First-principles data

We ran HSE06 ΔSCF on r2SCAN+rVV10 geometries on an N atom (bonded to 2 C and Hf, and to Hf of the surface; N-C 1.46 to 1.48 Å, N-Hf 2.34 Å, N-surface Hf 2.38 Å) of intact adsorbed HfCp(NMe2)3 on clean monoclinic HfO2(-111) surface (adsorption density 0.76 nm⁻²) (remark: its lab check passed, but had no case like this) and found that its core-level N 1s binding energy (from the vacuum level of the adsorbate-free surface, calibrated to one measured line) is 403.34 eV.